First-principles data

ωB97M-V//ωB97X-D3(BJ) run on the gas-phase dissociation YPhCl2 → YCl2 + Ph (remark: not checked against measurements) finished: bond strength (BDE, 0 K) = 3.51 eV
B2GP-PLYP-D3(BJ)//ωB97X-D3(BJ) run on gas-phase dissociation ScEt3 → ScEt2 + C2H5 (remark: not checked against measurements) finished: bond strength (BDE, 0 K) = 2.90 eV
PBE0-D3(BJ)//ωB97X-D3(BJ) run on gas-phase dissociation SeCl(NEt2) → SeCl + NEt2 (remark: not checked against measurements) finished: bond strength (BDE, 0 K) = 2.26 eV
PBE0-D3(BJ)//ωB97X-D3(BJ) run on gas-phase dissociation TeCl(OtBu) → TeCl + OtBu (remark: not checked against measurements) finished: bond strength (BDE, 0 K) = 2.21 eV
CCSD(T)//ωB97X-D3(BJ) run on gas-phase dissociation SbCl3(PMe3) → SbCl2(PMe3) + Cl (remark: not checked against measurements) finished: bond strength (BDE, 0 K) = 3.29 eV
B2GP-PLYP-D3(BJ)//ωB97X-D3(BJ) run on the gas-phase dissociation MoO2H(iPr-amd) → Mo(O)H(iPr-amd) + O, iPr-amd: N,N'-diisopropylacetamidinato (remark: not checked against measurements; a ground state's spin is unsure) finished: bond strength (BDE, 0 K) = 6.66 eV
CCSD(T)//ωB97X-D3(BJ) run on the gas-phase dissociation InMe(OSiMe3) → In(OSiMe3) + CH3 (remark: not checked against measurements) finished: bond strength (BDE, 0 K) = 0.50 eV
B2GP-PLYP-D3(BJ)//ωB97X-D3(BJ) run on gas-phase dissociation W(CO)5(thf) → W(CO)4(thf) + CO, thf: tetrahydrofuran (remark: not checked against measurements) finished: bond strength (BDE, 0 K) = 1.71 eV
CCSD(T)//ωB97X-D3(BJ) run on gas-phase dissociation LaCl3(SMe2) → LaCl3 + Me2S (remark: not checked against measurements) finished: bond strength (BDE, 0 K) = 1.08 eV